Q: What does r2SCAN+rVV10 give for the (010) surface of barium zinc oxide (Ba₂ZnO₃) [C2/c, No. 15]?
A: The surface energy is 0.78 J/m2.